DFT results

At the r²SCAN ΔSCF on r²SCAN+rVV10 geometries level, a surface Hf atom (bonded to 7 O and F; 5.5 Å below the adsorbate-free surface's top heavy atom) beside intact adsorbed AlMe3 on fluorinated monoclinic HfO2(-111), with 18.3 F per nm² (coverage 0.76 per nm²) (remark: its lab check passed, but had no case like this; the surface is metastable, as it has a lower form; partly dissociated, with a bond stretched by over 18%; at best metastable, as a reacted form is lower; a bond of the surface opens; less sure for a transition metal in a compound) shows a Hf 4f7/2 core-level shift with respect to the substrate line of 0.04 eV, an initial-state term of ΔEB(Hf 4f7/2) relative to the substrate line of 0.07 eV and a Hf 4f7/2 final-state shift vs. the substrate line of -0.03 eV.